Formula	Functional	Inhomogeneous spin coherence time [µs]
NV⁻ defect in diamond containing 2.27 at.% carbon-13	r²SCAN hyperfine tensors in a cluster-correlation expansion (single nuclei)	0.504